CF3COOH on a-SiO2 with 4.1 F per nm², adsorbed as the whole molecule, 0.69 per square nanometre by r2SCAN+rVV10 (remark: one small patch, and a learned potential made the glass; the surface is metastable, as it has a lower form) => sum of the net atomic Bader charges over the adsorbate -0.03 e, change in vacuum level on adsorption 0.23 eV
3C-CSi (F-43m), sodium substituting for carbon by HSE06 (remark: a less sure level) => charge-state transition level (2+/3+) referenced to the VBM 1.13 eV, charge-state transition level (2+/3+) under the CBM 1.10 eV
gaseous Ge(vinyl)⁺, singlet, cation of: vinylgermanium by ωB97X-D3(BJ) => central atom–ligand distance d(Ge–C) 1.881 Å
clean Si(001)-2×1, band of the antisymmetric Ge-H stretch of GeH3 bonded to Si (2 modes per cell) at the reacting site after the step GeH4(g) → GeH3* + H* (at the two atoms of one dimer (bare Si and bare Si)), 2.4 nm² cell by r2SCAN+rVV10 (remark: the product may have lower forms) => average bond length for the stretching mode 1.529 Å, bond-parallel Cartesian force constant k_∥ between the two bonded atoms 15.8 eV/Å²
amorphous InGaZnO4 (cooled at 270 K/ps), O atom (bonded to 1 In, 1 Ga and 1 Zn; 3.99 Å from the defect) at an O vacancy holding one H (charge -1; as H on metal; the missing O was bonded to 2 In and 1 Ga; nearest metals Ga at 1.6 Å, In at 2.1 Å, In at 2.7 Å, Ga at 3.5 Å and Ga at 3.6 Å) by HSE06 on r2SCAN geometries (remark: such values missed their lab check; a learned potential made the glass; it may ionize in a larger cell; metals trap two of the electrons, and in HSE06 such forms are almost never as stable as charge +1) => ¹⁷O quadrupole coupling C_Q (eQV_zz/h) 5.03 MHz
excess Ba atom in non-crystalline InGaZnO4, net charge +2, Fermi energy at midgap, cell average over ground-state sites by HSE06 on r2SCAN geometries (remark: not checked against measurements; a learned potential made the glass) => E_sol vs. isolated Ba atom -7.55 eV
Ge3Zr5 (P63/mcm), r2SCAN-relaxed structure by r2SCAN + spin-orbit coupling => Fermi velocity averaged over the Fermi surface 4.00 ×10⁵ m/s
wurtzite AlN with B on 8.33% of the cation sites, with the dopants confined to every second basal plane, stress-free, Al44B4N48 cell, uniform polarization reversal through the layered hexagonal structure by LDA (remark: not checked against measurements) => energy barrier to polarisation reversal, ΔE_b 238.6 meV per formula unit, total energy change on polarization reversal with the dopant configuration frozen 0.0 meV per formula unit
H2 on Rh(111) with 9.9 preadsorbed CO per nm², simulation cell of 1.01 nm² in the surface plane by rev-vdW-DF2 (remark: this method missed its lab check on clean surfaces) => E_ads (negative if bound) -0.14 eV
dipolar dissociation (DD) channel e⁻ + AlHF2 → H⁻ + [AlF2]⁺ + e⁻ (gas phase) by PBE0-D3(BJ)//ωB97X-D3(BJ) (remark: not checked against measurements) => thermochemical threshold at 0 K 11.65 eV
zinc-blende GaAs (F-43m), vacancy of Ga, net spin 2 μB at charge -1 and 1 μB at charge -2 by r2SCAN + one-dimensional multiphonon theory with HSE06 coupling (remark: the carrier changes its orbital on the way; from an extrapolated curve; other routes probably dominate; such values missed their lab check badly, and real capture can be far faster) => hole trapping cross-section at 300 K, direct multiphonon mechanism, trap charge -2 before capture 6.6e-17 cm²
non-crystalline Ga-Zn oxide of metal composition Ga:Zn = 2:1, O atom (bonded to 2 Ga and 1 Zn; 2.45 Å from the defect) at interstitial H (charge -1; as a hydroxyl; nearest metals Ga at 2.4 Å, Ga at 2.4 Å, Ga at 2.5 Å, Ga at 2.5 Å and Ga at 2.6 Å) by r²SCAN (remark: not checked against measurements; a learned potential made the glass; metals trap two of the electrons, and in HSE06 such forms are almost never as stable as charge +1; without the cell's charged background, about 0.2 eV higher per unit of positive charge; with the core hole its sign may differ) => initial-state O 1s binding energy relative to the average for oxygen in the defect-free film 0.17 eV, initial-state oxygen 1s core-electron binding energy minus that of the same atom without the defect 0.18 eV
gaseous BFI2, name: fluorodiiodoborane by ωB97M-V//ωB97X-D3(BJ) => I 5p character of the orbital vacated on vertical ionization 100 %, root-mean-square radius of the orbital emptied on vertical ionisation 2.4 Å
the gas-phase dissociative ionization e⁻ + Bi(OMe) → Bi⁺ + OCH3 + 2 e⁻ by r2SCAN-D4//ωB97X-D3(BJ) (remark: not checked against measurements; an atom's spin-orbit lowering may be too small) => thermochemical threshold at 0 K 9.57 eV
process e⁻ + InF(OH) → InF + OH⁻ (dissociative attachment, gas phase) by CCSD(T)//ωB97X-D3(BJ) (remark: not checked against measurements) => thermochemical threshold at 0 K -0.31 eV
gas-phase dissociation Mo(NtBu)Br2⁺ → Mo(NtBu)Br + Br⁺ by ωB97M-V//ωB97X-D3(BJ) (remark: not checked against measurements) => fragmentation energy at 0 K 7.38 eV
hexagonal wurtzite ZnO(0001) surface hydroxylated with 5.6 bridge-bonded OH per nm², reaction O-H* + ZnMe2 → O-ZnMe* + CH4 (first ligand exchange), 1.08 nm² slab cell by RPBE//r2SCAN+rVV10 (remark: r2SCAN+rVV10 missed its lab check on barriers; a higher saddle may lie on the way; the polar slab has an unscreened field; the saddle covers only a later part of the step) => E_act, measured from the start of the reaction coordinate 0.55 eV, relative energy of the transition state (zero = separated reactants) 0.30 eV, backward barrier from the adsorbed products 1.11 eV
a regular Al-O bond near the interface of Al2O3 on cation-terminated In0.5Ga0.5As(001), 1.3 Å into the amorphous Al2O3 from interface 1, the upper cation-terminated (001) face of In0.5Ga0.5As against Al2O3, total charge 0, reaction: among the atoms of Al-O + H2, a step that breaks Ga-O, O-Al, O-Al and H-H and forms Ga-H, In-O and O-H by r²SCAN (remark: one path at one site in one model; the start differs between HSE06 and r2SCAN; not checked against measurements) => ΔE_rxn 0.85 eV
amorphous In-Zn oxide (In:Zn = 1:1), O atom (bonded to 1 In and 2 Zn at 1.91 to 2.09 Å), defect-free, quenched sample 2 by LAK on r2SCAN geometries (remark: such values missed their lab check; a learned potential made the glass) => ¹⁷O quadrupole coupling C_Q (eQV_zz/h) 2.77 MHz
amorphous form of HfF4, top Hf atom (originally bonded to 6 F) carrying 2 C2H5 (the surface has 2 F fewer), lateral cell area of 1.39 nm² by r2SCAN+rVV10 (remark: one site of one small amorphous model) => Bader charge on Hf 2.55 e, Σq_Bader over the ligands -0.90 e, outward displacement Δz of the hafnium atom 0.09 Å, d_min(Hf–surface) 2.09 Å, remaining surface coordination of the Hf atom, ligands excluded 4
[Co(C6H6O7)(H2O)3] in water, octahedral, quartet, ligand bound by 1 alcohol OH and 2 carboxyl O, protonated at carboxyl O and coordinated alcohol O; ligand, in any protonation state: citrate by ωB97M-V/SMD//B3LYP-D4 with 12 explicit outer waters => intrinsic atomic orbital charge summed over the explicit outer waters 0.17 e
conversion of adsorbed CH3N(C)CH2CNCH3 and adsorbed oxygen into adsorbed CH3N(C)CH2CNCH2 and adsorbed OH on Ni(111) by harmonic transition-state theory on rev-vdW-DF2 (remark: this method missed its lab check on barriers) => 200 °C forward rate constant per site at unit coverages, log10(k/s⁻¹) 1.5, 300 °C forward rate constant per site at unit coverages, log10(k/s⁻¹) 3.5, 400 °C forward rate constant per site at unit coverages, log10(k/s⁻¹) 4.9, log10 k_b (s⁻¹ per site, unit coverages) at 300 °C 8.8
non-crystalline In-Zn oxide of metal composition In:Zn = 1:2, O atom (of a hydroxyl; neighbours Zn at 1.98 Å (which has 4 O), Zn at 2.12 Å (4 O), In at 2.57 Å (6 O); H at 0.973 Å; 0.97 Å from the defect) at interstitial H (charge -1; as a hydroxyl; nearest metals Zn at 2.5 Å, Zn at 2.5 Å, Zn at 2.7 Å, In at 2.9 Å and Zn at 3.1 Å) by r²SCAN (remark: not checked against measurements; a learned potential made the glass; it may ionize in a larger cell; metals trap two of the electrons, and in HSE06 such forms are almost never as stable as charge +1; includes a lasting rearrangement of the glass; without the cell's charged background, about 0.2 eV higher per unit of positive charge; with the core hole its sign may differ) => initial-state O 1s binding energy relative to the average for oxygen in the defect-free film 0.99 eV, initial-state oxygen 1s core-electron binding energy minus that of the same atom without the defect 1.00 eV
gaseous EtCHO, name: propanal by ωB97M-V//ωB97X-D3(BJ) => O 2p character of the orbital vacated on vertical ionization 69 %, C 2p character of the orbital vacated on vertical ionization 15 %, H 1s character of the orbital vacated on vertical ionization 13 %, root-mean-square radius of the orbital emptied on vertical ionisation 1.4 Å